{"compound": "PdNb2S6", "space_group": "C2/m", "system": "sheet, 1 layer", "method": "PBE+D3(BJ)", "workfunction [eV]": 5.6}
{"compound": "tetragonal SnSi2", "space_group": "I-4m2", "method": "GGA-PBEsol", "calculated minimum direct band gap [eV]": 0.240}
{"compound": "rhombohedral InSbTe3", "space_group": "R3m", "system": "nanosheet, 1 layer thick", "method": "PET-OMAD-S (machine-learned potential)", "remark": "doubtful: it includes the strain energy of another functional's geometry", "formation energy [eV/atom]": -0.2}
{"compound": "hexagonal InTi", "space_group": "P-6m2", "method": "PET-OMat-S (machine-learned potential)", "formation energy [eV/atom]": 0.0}